Simulation summary

- orthorhombic TiSi2 (Fddd), off-center F on Ti's site, a < b < c: DFT-r2SCAN (remark: not checked against measurements) formation energy relative to that of F's most stable site (extreme Ti-rich limit, where a native defect costs no energy) 3.65 eV, formation energy relative to that of F's most stable site (extreme Si-rich limit, where a native defect costs no energy) 0.00 eV, formation energy relative to that of F's most stable site (chemical potentials midway between their two extremes) 0.90 eV